DFT results

When NaNbOCl4 (space group C2) is calculated with rVV10, the formation energy is -1.92 eV per atom.
We ran LDA on BaAg2GaGe (space group I4mm) and found that its lowest optical phonon at the zone centre (negative if imaginary) is 40.43 cm⁻¹.
We ran PBEsol on ordered KNa0.5Li0.5Te0.5Se0.5 (space group I212121) and found that its transverse speed of sound in a polycrystal is 1.918 km/s and its elastic Debye temperature is 206.7 K.
We ran LDA on Ca2Si3 (space group C2/m) (remark: doubtful: it includes the strain energy of another functional's geometry) and found that its formation energy is -0.19 eV per atom.
When CuP (space group Cmcm) (in the RuP lattice) is calculated with HSE12s+SOC, the calculated band gap is 0.00 eV.
We ran PET-OMAD-S+D3(BJ) (machine-learned potential) on ordered W0.5Mo0.5S2 (space group P-6m2) (under uniaxial strain of -1% in the [11-20] direction) (remark: without LO-TO splitting) and found that its highest zone-center phonon is 471 cm⁻¹.
We ran r2SCAN on BeZnTe2 (space group I-42d) and found that its hole mass (harmonic mean over directions) is 0.275 m_e and its energy relative to the P-4m2 structure is -12.32 meV/atom.
We ran PBEsol on MoCo3 (space group I4/mmm) (in the MoPt3 lattice) and found that its magnetic moment is 0.69 μB per atom.